Q: What does r2SCAN give for a Bi-on-Cu substitution in chalcopyrite CuGaTe₂ (1 in 8) (remark: doubtful)?
A: The substitution energy E_sub is 3.02 eV.

Task: estimate the HSE06 result for an In-on-Zn substitution (site 3 of 3) in Ba₄PdZn₃ (Pmm2, orthorhombic) (1 in 12).
Answer: substitution energy E_sub -0.58 eV